Calculations on an O atom (bonded to 1 In and 2 Ga; 3.03 Å from the defect) at an O vacancy holding two H (charge +2; as one H on metal and a hydroxyl; the missing O was bonded to 2 In and 1 Zn; nearest metals In at 2.0 Å, Zn at 2.5 Å, Zn at 2.8 Å, Zn at 3.7 Å and Ga at 4.0 Å) in a-InGaZnO$_4$ at a low density of 4.75 g/cm³ with r²SCAN (remark: such values missed their lab check; a learned potential made the glass; includes a lasting rearrangement of the glass) yield a quadrupole coupling C_Q of ¹⁷O of 4.58 MHz and a field-gradient asymmetry η of 0.28.